{"formula": "Tl impurity at the Σ9 (221)[11̄0] symmetric tilt grain boundary in face-centered cubic Au", "case": "A = 0.77 nm² per solute", "xc": "DFT-PBEsol", "remark": "the same calculation in r2SCAN missed its lab check", "segregation energy at the preferred site with respect to the substitutional position in bulk Au (negative = exothermic) [eV]": -0.45}